Simulation summary

1. methylated a-SiO2 representing SiOCH, with surface densities of 2.8 nm⁻² for Si-CH3 and 1.4 nm⁻² for OH, dicarbonyl(cyclopentadienyl)(ethyl)ruthenium adsorbed on a full inhibitor layer of acetic acid (bound by AcOH + OH* → C2H3O2* + H2O; 0.7 per nm²), 1.45 nm² cell: transition-state theory on rev-vdW-DF2//r²SCAN+rVV10 (remark: not checked against measurements; one patch of a glass that a learned potential made; the slab may have a lower form; with estimated vibrations) log10 of the rate coefficient for molecular desorption in s⁻¹ at 150 °C 12.9
2. amorphous Si3N4 with 4.3 NH2 and 4.3 NH per nm², tetrakis(dimethylamido)hafnium adsorbed on a full inhibitor layer of pivalic acid (bound by tBuCOOH + NH2* → C5H9O2* + NH3; 3.4 per nm²), 1.16 nm² cell: transition-state theory on optB88-vdW//r²SCAN+rVV10 (remark: not checked against measurements; one patch of a glass that a learned potential made; the slab has a lower form; with estimated vibrations) log10 of the rate coefficient for molecular desorption in s⁻¹ at 150 °C 9.9, log10 of the rate coefficient for molecular desorption in s⁻¹ at 250 °C 11.7, log10 of the rate coefficient for molecular desorption in s⁻¹ at 350 °C 12.8
3. clean Cu(111) surface, bis(ethylcyclopentadienyl)ruthenium adsorbed on a full inhibitor layer of 1,3-dimethylimidazol-2-ylidene (bound by IMe → C5H7N2* + ½ H2; 3.4 per nm²), 1.48 nm² cell: transition-state theory on rev-vdW-DF2//r²SCAN+rVV10 (remark: not checked against measurements; with estimated vibrations) log10 of the rate coefficient for molecular desorption in s⁻¹ at 150 °C 12.3
4. clean W(110) surface, (cyclopentadienyl)tris(dimethylamido)hafnium adsorbed on a full inhibitor layer of butanal (bound by butanal → C4H7O* + ½ H2; 4.0 per nm²), 1.48 nm² cell: transition-state theory on optB88-vdW//r²SCAN+rVV10 (remark: not checked against measurements; with estimated vibrations) log10 of the rate coefficient for molecular desorption in s⁻¹ at 150 °C 10.3, log10 of the rate coefficient for molecular desorption in s⁻¹ at 250 °C 12.0
5. a-Al2O3 (7.2 OH/nm²), MoCl5 adsorbed on a full inhibitor layer of hexafluoroacetylacetone (enol) (bound by Hhfac + OH* → C5HO2F6* + H2O; 2.7 per nm²), less one molecule per cell,, 1.11 nm² cell: transition-state theory on rev-vdW-DF2//r²SCAN+rVV10 (remark: not checked against measurements; one patch of a glass that a learned potential made; the slab has a lower form; with estimated vibrations) log10 of the rate coefficient for molecular desorption in s⁻¹ at 250 °C 12.8
6. bare Mo(110), tetrakis(dimethylamido)hafnium adsorbed on a full inhibitor layer of ethanol (bound by EtOH → C2H5O* + ½ H2; 5.9 per nm²), less one molecule per cell,, 1.54 nm² cell: transition-state theory on optB88-vdW//r²SCAN+rVV10 (remark: not checked against measurements; the reference layer relaxed to a lower form; with estimated vibrations) log10 of the rate coefficient for molecular desorption in s⁻¹ at 150 °C 10.4, log10 of the rate coefficient for molecular desorption in s⁻¹ at 250 °C 12.0
7. clean (100)-oriented TiN surface, bis(tert-butylimido)bis(dimethylamido)molybdenum adsorbed on a full inhibitor layer of aniline (bound by aniline → C6H6N* + ½ H2; 4.5 per nm²), less one molecule per cell,, 1.78 nm² cell: transition-state theory on r²SCAN+rVV10 (remark: not checked against measurements; with estimated vibrations) log10 of the rate coefficient for molecular desorption in s⁻¹ at 150 °C 12.3
8. bare Ru(0001), methoxo(methyl)bis(methylcyclopentadienyl)hafnium adsorbed on a full inhibitor layer of butylphosphonic acid (bound by BuPO3H2 → PC4H10O3* + ½ H2; 5.7 per nm²), 1.57 nm² cell: transition-state theory on r²SCAN+rVV10 (remark: not checked against measurements; the reference layer relaxed to a lower form; with estimated vibrations) log10 of the rate coefficient for molecular desorption in s⁻¹ at 150 °C 12.1
9. a-Ta2O5 (4.7 OH/nm²), MoCl5 adsorbed on a full inhibitor layer of (dimethylamino)trimethylsilane (bound by SiMe3(NMe2) + H* → SiC3H9* + C2H7N; 3.9 per nm²), 1.27 nm² cell: transition-state theory on HSE06-D3(BJ)//r²SCAN+rVV10 (remark: not checked against measurements; one patch of a glass that a learned potential made; the slab has a lower form; with estimated vibrations) log10 of the rate coefficient for molecular desorption in s⁻¹ at 250 °C 11.6, log10 of the rate coefficient for molecular desorption in s⁻¹ at 400 °C 12.7